First-principles data

phosphoryl dibromide fluoride (POBr2F) (Pnma, no. 62), (011) face by r2SCAN+rVV10 -> surface energy 0.1 J/m2
(11-2) GaCo4Fe surface (C2/m, no. 12) by r²SCAN -> surface energy 2.1 J/m2
minrecordite CaZnC2O6 by r2SCAN+rVV10 -> net magnetic moment 0.0 μB/atom
ordered Ta3W1.5Mo0.5 (P21/m, no. 11) by r²SCAN -> density 16.93 g/cm³, energy above competing phases 21 meV/atom, cohesive energy 7.82 eV/atom, states at Fermi level 0.88 per eV per atom
In2CuLiS4 (I-4, no. 82) by r2SCAN+rVV10 -> net magnetic moment 0.0 μB/atom
(100) C1b PtMnSb surface by r²SCAN -> surface energy 1.2 J/m2
Pd7Co (I4/mmm, no. 139) by r²SCAN -> density 11.43 g/cm³, energy above competing phases 11 meV/atom, cohesive energy 4.19 eV/atom, states at Fermi level 1.01 per eV per atom
carbonyl diazide (CON6) (Pnma, no. 62) by r2SCAN+rVV10 -> shear modulus 6 GPa, Young's modulus 17 GPa